Computed values

1. ZnIn₂SnP₄ (I4̄2m, no. 121): HSE06 with spin-orbit coupling where it matters, at 300 K density of states effective mass for electrons mde with the HSE06 hybrid functional 0.10 mₑ
2. Hg₄InGa₇O₁₆ (Pmc2₁, no. 26): HSE06 with spin-orbit coupling where it matters, at 300 K density of states effective mass for electrons mde with the HSE06 hybrid functional 0.39 mₑ
3. InAlN₂ (Pna2₁, no. 33): HSE06 with spin-orbit coupling where it matters, at 300 K density of states effective mass for electrons mde with the HSE06 hybrid functional 0.23 mₑ
4. PbHg3CdZn4Sn3O16 (P1): HSE06 with spin-orbit coupling where it matters, at 300 K density of states effective mass for electrons mde with the HSE06 hybrid functional 0.20 mₑ
5. PbGe2O6 (P-31m): HSE06 hybrid DFT density of states effective mass for electrons mde with the HSE06 hybrid functional 0.18 mₑ, n-type Fermi surface complexity factor Nv*K* from HSE06 1, smallest principal electron effective mass (HSE06) 0.17 mₑ, largest principal electron effective mass (HSE06) 0.19 mₑ, assured electron Fermi-surface complexity factor Nv*K* at the HSE06 level 1, assured HSE06 electron DOS effective mass 0.18 mₑ
6. BiIn₄Sb₃O₁₆ (P1̄, no. 2), carriers: electrons: HSE06 with spin-orbit coupling where it matters, at 300 K density of states effective mass for electrons mde with the HSE06 hybrid functional 0.26 mₑ
7. MgZnIn₂N₂S₂ (Pca2₁, no. 29), carriers: electrons: HSE06 with spin-orbit coupling where it matters, at 300 K density of states effective mass for electrons mde with the HSE06 hybrid functional 0.21 mₑ
8. TlInTeO6 (P321), carriers: electrons: HSE06 with spin-orbit coupling where it matters, at 300 K density of states effective mass for electrons mde with the HSE06 hybrid functional 0.21 mₑ